compound  space group  case  functional  result
ZrSnS4  -  sheet  hybrid DFT (HSE06)  theoretical VBM–CBM gap 1.10 eV
ZrSnSe$_4$  P2/m  -  PBE+D3(BJ)  length of lattice vector a 5.965 Å; b lattice parameter 3.767 Å; length of lattice vector c 6.692 Å; density 5.811 g cm⁻³; average nearest-neighbour interatomic distance 2.694 Å; β (conventional cell) 92.17 °
ordered Sc$_{0.6}$In$_{0.2}$Al$_{0.2}$N  Imm2  (010) surface plane, 9.0 Å thick  DFT (r2SCAN)  average nearest-neighbour interatomic distance 2.163 Å; vertical distance between the film's topmost and bottommost nuclei 6.874 Å; minimum interatomic distance 2.042 Å
Sr$_2$PtAgAs$_2$  P$\bar{6}$m2  -  DFT (PBEsol)  DOS within ~0.2 eV of E$_F$ 0.345 states/eV per atom; Voigt–Reuss–Hill shear modulus 33.32 GPa; Hill Young's modulus E$_H$ 86.03 GPa; C11 148.2 GPa; C12 80.11 GPa; C13 31.83 GPa